Calculated properties

Compound & System & Method & Remark & Initial-state part of the Sn 3d5/2 shift (relative to Sn bonded to 4 I in gaseous SnI4) [eV] \\
\hline
hydroxylated (0001) surface of wurtzite ZnO with 5.6 bridging OH groups per nm² & Sn atom (in I3Sn; bonded to 3 I, and to 2 O of the surface) of the adsorbed product of the step O-H* + SnI4 → O-SnI3* + HI, θ = 0.92 nm⁻² & r²SCAN ΔSCF on r²SCAN+rVV10 geometries & not checked against measurements; the slab has an unscreened polarization field; the product may have lower forms & -2.52 \\